{"compound": "Ta3As5", "space_group": "Cmcm", "method": "optB88-vdW", "theoretical energy band gap [eV]": 0.00}
{"compound": "AlAs4Ga4P", "space_group": "R3m", "method": "HSEsol", "theoretical energy band gap [eV]": 1.49}
{"compound": "Ga2YZn2", "space_group": "I4/mmm", "method": "DFT-PBEsol", "B_0 [GPa]": 86}
{"compound": "AsLiPd5", "space_group": "P4/mmm", "method": "hybrid DFT (HSE06)", "theoretical energy band gap [eV]": 0.00}